First-principles data

orthorhombic UWO5 in P2221, no. 17 by Boltzmann equation in r2SCAN -> coherence fraction κ_C/(κ_P + κ_C) at 300 K from r2SCAN BTE calculations 3.30 %, mean fractional phonon linewidth ⟨Γ/ω⟩ at T = 300 K from r²SCAN 1.7 %
rhombohedral CdAlSbTe in R3m, no. 160 by Boltzmann equation in r2SCAN -> coherence fraction κ_C/(κ_P + κ_C) at 300 K from r2SCAN BTE calculations 0.50 %, r2SCAN Boltzmann-transport lattice thermal conductivity anisotropy (highest/lowest direction) at 300 K 1.40, κ_lat along the lowest-conductivity axis (T = 300 K, BTE, r²SCAN) 7.00 W/(m K), average phonon broadening relative to mode frequency at 300 K from the BTE with the r2SCAN functional 0.86 %, average lattice thermal conductivity at 300 K (r2SCAN) 8.86 W/(m K)
orthorhombic Hf6PtC4 in Cmcm, no. 63 by Boltzmann equation in r2SCAN+rVV10 -> coherence fraction κ_C/(κ_P + κ_C) at 300 K from r2SCAN BTE calculations 1.08 %, average phonon broadening relative to mode frequency at 300 K from the BTE with the r2SCAN functional 0.37 %
monoclinic Sr2AlH7 in C2/c, no. 15 by Boltzmann equation in r2SCAN -> coherence fraction κ_C/(κ_P + κ_C) at 300 K from r2SCAN BTE calculations 9.50 %, r2SCAN anisotropy ratio (max/min) of the lattice thermal conductivity κ_L at 300 K 1.39, minimum over directions of the r2SCAN lattice thermal conductivity (LTC) at 300 K 2.78 W/(m K), mean fractional phonon linewidth ⟨Γ/ω⟩ at T = 300 K from r²SCAN 3.0 %, BTE-calculated mean phonon thermal conductivity κ_ph at 300 K using the r²SCAN functional 3.22 W/(m K)
rhombohedral Sr6MgSn(BO3)6 in R-3, no. 148 by Boltzmann equation in r2SCAN -> coherence fraction κ_C/(κ_P + κ_C) at 300 K from r2SCAN BTE calculations 18.86 %, r2SCAN Boltzmann-transport lattice thermal conductivity anisotropy (highest/lowest direction) at 300 K 1.34, minimum over directions of the r2SCAN lattice thermal conductivity (LTC) at 300 K 1.98 W/(m K), average phonon broadening relative to mode frequency at 300 K from the BTE with the r2SCAN functional 2.56 %, BTE-calculated mean phonon thermal conductivity κ_ph at 300 K using the r²SCAN functional 2.21 W/(m K)
monoclinic Ba3Cd2P4 in C2/m, no. 12 by Boltzmann equation in r2SCAN+rVV10 -> coherence fraction κ_C/(κ_P + κ_C) at 300 K from r2SCAN BTE calculations 4.33 %, average phonon broadening relative to mode frequency at 300 K from the BTE with the r2SCAN functional 2.15 %
wurtzite GaN in P63mc, no. 186 by Boltzmann equation in r2SCAN -> coherence fraction κ_C/(κ_P + κ_C) at 300 K from r2SCAN BTE calculations 0.02 %, r2SCAN Boltzmann-transport lattice thermal conductivity anisotropy (highest/lowest direction) at 300 K 1.01, minimum over directions of the r2SCAN lattice thermal conductivity (LTC) at 300 K 229.96 W/(m K), average phonon broadening relative to mode frequency at 300 K from the BTE with the r2SCAN functional 0.17 %, BTE-calculated mean phonon thermal conductivity κ_ph at 300 K using the r²SCAN functional 230.54 W/(m K); vs expt.: thermal conductivity = 2.3 W/(cm K) (wurtzite)
monoclinic Y2O2(O2) in C2/m, no. 12 by Boltzmann equation in r2SCAN -> coherence fraction κ_C/(κ_P + κ_C) at 300 K from r2SCAN BTE calculations 1.12 %, r2SCAN Boltzmann-transport lattice thermal conductivity anisotropy (highest/lowest direction) at 300 K 1.21, κ_lat along the lowest-conductivity axis (T = 300 K, BTE, r²SCAN) 15.46 W/(m K), average phonon broadening relative to mode frequency at 300 K from the BTE with the r2SCAN functional 1.23 %, BTE-calculated mean phonon thermal conductivity κ_ph at 300 K using the r²SCAN functional 17.49 W/(m K), direction-averaged κ_L (r2SCAN, 300 K, 20 nm grains) 6.6 W/(m K)